Computed values

AlAs (space group F-43m), recoiling Al atom, bonded to 4 As, 144-atom cell at 0 K, kicked along [-1 0.15 0.55], 46° from pointing at a bonded neighbour, on a line that passes 1.1 Å from the As atom 4.6 Å ahead | r2SCAN molecular dynamics | maximum displacement of the primary knock-on atom after a recoil of 20.6 eV 3.24 angstrom | maximum displacement of the primary knock-on atom after a recoil of 24.8 eV 3.36 angstrom | maximum displacement of the primary knock-on atom after a recoil of 27.1 eV 3.97 angstrom | maximum displacement of the primary knock-on atom after a recoil of 29.7 eV 5.88 angstrom
InGaAs2, recoiling In atom, CuAu-ordered zinc blende structure, bonded to 4 As, 144-atom cell at 0 K, kicked about 3° off [111], 2° from pointing at a bonded neighbour, on a line that passes 0.1 Å from the As atom 2.6 Å ahead | r2SCAN molecular dynamics | maximum displacement of the primary knock-on atom after a recoil of 6.91 eV 1.04 angstrom | maximum displacement of the primary knock-on atom after a recoil of 8.29 eV 1.21 angstrom | maximum displacement of the primary knock-on atom after a recoil of 9.95 eV 1.68 angstrom | maximum displacement of the primary knock-on atom after a recoil of 10.9 eV 1.67 angstrom | maximum displacement of the primary knock-on atom after a recoil of 11.9 eV 1.72 angstrom